- In-Ga-Zn oxide (amorphous, 10:1:1 metal atomic ratio), 6 Ga atoms, sample 2, generated by quenching, no defect introduced: r2SCAN (remark: not checked against measurements; a learned potential made the glass) initial-state σ(ΔEB) of Ga 1s across atoms 0.13 eV, lowest Ga 1s binding energy relative to the mean over Ga atoms (initial state) -0.13 eV, highest initial-state Ga 1s binding energy minus the mean for the same atoms 0.20 eV